Simulation summary

monoclinic GaAl<sub>7</sub>N<sub>8</sub> (space group Cm, no. 8), P<sub>Al</sub> center, an ordered alloy, on the 4b site with 4 N neighbours at a mean 1.89 Å; HSE; distance from the P atom to its nearest neighbour, N (charge +2): 1.68 Å; displacement of the P atom from the lattice site (charge +2): 0.01 Å; distance from the P atom to its nearest neighbour, N (charge 0): 1.76 Å; displacement of the P atom from the lattice site (charge 0): 0.09 Å; distance from the P atom to its nearest neighbour, N (charge -2): 1.82 Å; displacement of the P atom from the lattice site (charge -2): 0.58 Å